Calculated properties

| Formula | Space group | System | Theory | Remark | Result |
|---|---|---|---|---|---|
| TaRh | P4/mmm | on the lattice of VRh | MACE-MPA-0 (machine-learned potential) | without LO-TO splitting | highest zone-center phonon frequency 261 cm-1 |
| intermetallic Ta$_2$Mo$_3$Ni | #166 | - | MACE-MPA-0 (machine-learned potential) | - | bulk modulus 244 GPa |
| potassium scandium telluride (KScTe$_2$) | #194 | on the lattice of RbScTe2 | HSE06 hybrid DFT | - | calculated band gap 1.66 eV |
| ordered Si$_{0.5}$Ge$_{0.5}$O$_2$ | #9 | +1.6% biaxial strain in the (001) plane, other dimensions held | DFT (PBEsol) | - | lowest optical phonon at the zone centre (negative if imaginary) 33.50 cm⁻¹; mean electronic relative permittivity 2.450; long-wavelength refractive index (mean over directions) 1.565 |
| yttrium lutetium silver oxide (YLu$_3$Ag$_2$O$_4$) | #38 | - | r2SCAN meta-GGA | - | mean distance from Lu to its 4 nearest neighbours 2.185 Å |
| MgSc3O | Pm-3m | - | TM | - | volume 18.0 Å³/atom |
| Ga$_2$Al$_3$P$_2$Sb$_3$ | #160 | at 3 GPa | PET-OMAD-S (machine-learned potential) | - | volume 24.0 Å³/atom |
| cadmium manganese iodide (Cd$_2$MnI$_6$) | #162 | - | r2SCAN meta-GGA | - | calculated band gap 2.18 eV |